DFT results

formula	symmetry	case	theory	remark	result
In4Ga3P3As4	#160	-	TASK	-	calculated band gap 0.87 eV
Co2AlGe	P4/mmm	-	hybrid DFT (HSE06)	without LO-TO splitting	highest Γ-point phonon frequency 344 1/cm
NbW2B6	R-3m	-	DFT (r2SCAN)	-	electronic DOS in a window of about ±0.4 eV centered on the Fermi energy 0.331 states/eV per atom
Sr4SbPBr2	#119	P = 1 GPa	hybrid DFT (HSE06)	-	calculated E_g (direct) 1.822 eV
CaLiAs	#139	-	hybrid DFT (HSE06)	doubtful	calculated E_g (direct) 0.631 eV
half-Heusler ZrCoAs	-	(001) biaxial strain, ε_∥ = +2.4%, ε_⊥ = 0	PET-OMat-S (machine-learned potential)	without LO-TO splitting	highest Γ-point phonon frequency 229 1/cm
PtCu3	Pm-3m	+3% uniaxial strain along [110]	DFT (r2SCAN)	without LO-TO splitting	highest Γ-point phonon frequency 233 1/cm
gamma′-tetracobalt nitride	-	(111) biaxial strain, ε_∥ = +3%, ε_⊥ = 0	DFT-PBEsol	-	magnetic moment per atom 1.27 μ_B/atom
AlB2N3	#115	P = 4.5 GPa	hybrid DFT (HSE06)	-	volume change -1.360 %
WV3S8	#187	-	r2SCAN+D3(BJ)+SOC	-	magnetic moment per atom 0.24 μ_B/atom
Ba5In	#123	-	hybrid DFT (HSE06)	-	min. optical phonon freq. at Γ (imag. as negative) 21.66 1/cm
SrYZn	#129	-	DFT-PBEsol	doubtful	intrinsic resistivity at 300 K 161.4 uOhm cm
In4NP3	#160	-	r2SCAN+SOC	-	calculated band gap 0.00 eV
Hf2ZrTiO8	#35	(001) biaxial strain, ε_∥ = +2.4%, ε_⊥ = 0	LMBJ	-	calculated band gap 3.57 eV
HfZrGe	#129	-	DFT-PBEsol	-	electronic DOS in a window of about ±0.2 eV centered on the Fermi energy 0.584 states/eV per atom; arithmetic mean of the Voigt and Reuss shear moduli 61.00 GPa; polycrystalline Young's modulus (Hill) 158.1 GPa; elastic stiffness coefficient c11 165.6 GPa; elastic stiffness coefficient c12 122.1 GPa; elastic stiffness coefficient c13 76.69 GPa
SnGe7C4	C2	-	hybrid DFT (HSE06)	-	calculated band gap 0.00 eV